DFT results

L12 hafnium trialuminide, spin-orbit: if heavy by the Boltzmann equation for a metal (r²SCAN, scaled by Ziman's formula, with PBEsol's spin-orbit correction) → phonon-limited resistivity at 77 K from the Ziman formula (r2SCAN, including any spin-orbit correction) 1.07 μΩ-cm
tantalum monoboride (TaB) (space group I4₁/amd, No. 141), spin-orbit: if heavy by the Boltzmann equation for a metal (r²SCAN, scaled by Ziman's formula, with PBEsol's spin-orbit correction) → phonon-limited resistivity at 77 K from the Ziman formula (r2SCAN, including any spin-orbit correction) 1.51 μΩ-cm
Ru₇W (space group P6̄m2, No. 187) by the Boltzmann equation for a metal (r²SCAN, scaled by Ziman's formula, with PBEsol's spin-orbit correction) → phonon-limited resistivity at 77 K from the Ziman formula (r2SCAN, including any spin-orbit correction) 1.70 μΩ-cm
CsHf3Bi4As (space group P6/mmm), spin-orbit: if heavy by the Boltzmann equation for a metal (r²SCAN, scaled by Ziman's formula, with PBEsol's spin-orbit correction) → phonon-limited resistivity at 77 K from the Ziman formula (r2SCAN, including any spin-orbit correction) 12.56 μΩ-cm
Al₄Ir₃Os (space group P4/mmm, No. 123) by the Boltzmann equation for a metal (r²SCAN, scaled by Ziman's formula, with PBEsol's spin-orbit correction) → phonon-limited resistivity at 77 K from the Ziman formula (r2SCAN, including any spin-orbit correction) 0.48 μΩ-cm
D019 Ir₃W (space group P6₃/mmc, No. 194), spin-orbit: if heavy by the Boltzmann equation for a metal (r²SCAN, scaled by Ziman's formula, with PBEsol's spin-orbit correction) → phonon-limited resistivity at 77 K from the Ziman formula (r2SCAN, including any spin-orbit correction) 3.24 μΩ-cm
SnAuLi₂ (space group F4̄3m, No. 216), spin-orbit: if heavy by the Boltzmann equation for a metal (r²SCAN, scaled by Ziman's formula, with PBEsol's spin-orbit correction) → phonon-limited resistivity at 77 K from the Ziman formula (r2SCAN, including any spin-orbit correction) 2.10 μΩ-cm
Sc₅SbTe₅ (space group C2/m, No. 12) by the Boltzmann equation for a metal (r²SCAN, scaled by Ziman's formula, with PBEsol's spin-orbit correction) → phonon-limited resistivity at 77 K from the Ziman formula (r2SCAN, including any spin-orbit correction) 5.47 μΩ-cm
Bi₄Y₅S (space group R3̄m, No. 166), spin-orbit: if heavy by the Boltzmann equation for a metal (r²SCAN, scaled by Ziman's formula, with PBEsol's spin-orbit correction) → phonon-limited resistivity at 77 K from the Ziman formula (r2SCAN, including any spin-orbit correction) 14.71 μΩ-cm
Sc₅AsTe₅ (space group C2/m, No. 12) by the Boltzmann equation for a metal (r²SCAN, scaled by Ziman's formula, with PBEsol's spin-orbit correction) → phonon-limited resistivity at 77 K from the Ziman formula (r2SCAN, including any spin-orbit correction) 6.37 μΩ-cm
SnCuLi₂ (space group F4̄3m, No. 216), spin-orbit: if heavy by the Boltzmann equation for a metal (r²SCAN, scaled by Ziman's formula, with PBEsol's spin-orbit correction) → phonon-limited resistivity at 77 K from the Ziman formula (r2SCAN, including any spin-orbit correction) 1.19 μΩ-cm
Al₅ZnTa₂ (space group P4/mmm, No. 123), spin-orbit: if heavy by the Boltzmann equation for a metal (r²SCAN, scaled by Ziman's formula, with PBEsol's spin-orbit correction) → phonon-limited resistivity at 77 K from the Ziman formula (r2SCAN, including any spin-orbit correction) 3.23 μΩ-cm
Pt₄LiTe₄ (space group R3̄m, No. 166), spin-orbit: if heavy by the Boltzmann equation for a metal (r²SCAN, scaled by Ziman's formula, with PBEsol's spin-orbit correction) → phonon-limited resistivity at 77 K from the Ziman formula (r2SCAN, including any spin-orbit correction) 3.95 μΩ-cm
Th₄C₃Sb (space group R3̄m, No. 166), spin-orbit: if heavy by the Boltzmann equation for a metal (r²SCAN, scaled by Ziman's formula, with PBEsol's spin-orbit correction) → phonon-limited resistivity at 77 K from the Ziman formula (r2SCAN, including any spin-orbit correction) 7.39 μΩ-cm
ThYAs₂ (space group I4₁/amd, No. 141) by the Boltzmann equation for a metal (r²SCAN, scaled by Ziman's formula, with PBEsol's spin-orbit correction) → phonon-limited resistivity at 77 K from the Ziman formula (r2SCAN, including any spin-orbit correction) 2.71 μΩ-cm
Au₃Ag₂Pd₃ (space group I4̄m2, No. 119), spin-orbit: if heavy by the Boltzmann equation for a metal (r²SCAN, scaled by Ziman's formula, with PBEsol's spin-orbit correction) → phonon-limited resistivity at 77 K from the Ziman formula (r2SCAN, including any spin-orbit correction) 0.64 μΩ-cm
Ti3TaN4 (space group Pm-3m) by the Boltzmann equation for a metal (r²SCAN, scaled by Ziman's formula, with PBEsol's spin-orbit correction) → phonon-limited resistivity at 77 K from the Ziman formula (r2SCAN, including any spin-orbit correction) 2.96 μΩ-cm
Ta2BC (space group Cmcm), spin-orbit: if heavy by the Boltzmann equation for a metal (r²SCAN, scaled by Ziman's formula, with PBEsol's spin-orbit correction) → phonon-limited resistivity at 77 K from the Ziman formula (r2SCAN, including any spin-orbit correction) 5.68 μΩ-cm
Ga₂Ta₃ (space group P4/mbm, No. 127), spin-orbit: if heavy by the Boltzmann equation for a metal (r²SCAN, scaled by Ziman's formula, with PBEsol's spin-orbit correction) → phonon-limited resistivity at 77 K from the Ziman formula (r2SCAN, including any spin-orbit correction) 3.13 μΩ-cm
Hf2ZrB4 (space group Immm), spin-orbit: if heavy by the Boltzmann equation for a metal (r²SCAN, scaled by Ziman's formula, with PBEsol's spin-orbit correction) → phonon-limited resistivity at 77 K from the Ziman formula (r2SCAN, including any spin-orbit correction) 1.50 μΩ-cm
Sn₄PtNi₂ (space group R3̄m, No. 166), spin-orbit: if heavy by the Boltzmann equation for a metal (r²SCAN, scaled by Ziman's formula, with PBEsol's spin-orbit correction) → phonon-limited resistivity at 77 K from the Ziman formula (r2SCAN, including any spin-orbit correction) 1.44 μΩ-cm
K2AgAu2 (space group Immm), spin-orbit: if heavy by the Boltzmann equation for a metal (r²SCAN, scaled by Ziman's formula, with PBEsol's spin-orbit correction) → phonon-limited resistivity at 77 K from the Ziman formula (r2SCAN, including any spin-orbit correction) 2.80 μΩ-cm
ordered Hf₀.₅Ti₀.₅N (space group P6₃/mmc, No. 194), spin-orbit: if heavy by the Boltzmann equation for a metal (r²SCAN, scaled by Ziman's formula, with PBEsol's spin-orbit correction) → phonon-limited resistivity at 77 K from the Ziman formula (r2SCAN, including any spin-orbit correction) 4.24 μΩ-cm
Sc₃TlKTe₆ (space group C2, No. 5), spin-orbit: if heavy by the Boltzmann equation for a metal (r²SCAN, scaled by Ziman's formula, with PBEsol's spin-orbit correction) → phonon-limited resistivity at 77 K from the Ziman formula (r2SCAN, including any spin-orbit correction) 14.35 μΩ-cm
TlSc₂C (space group R3̄m, No. 166), spin-orbit: if heavy by the Boltzmann equation for a metal (r²SCAN, scaled by Ziman's formula, with PBEsol's spin-orbit correction) → phonon-limited resistivity at 77 K from the Ziman formula (r2SCAN, including any spin-orbit correction) 2.87 μΩ-cm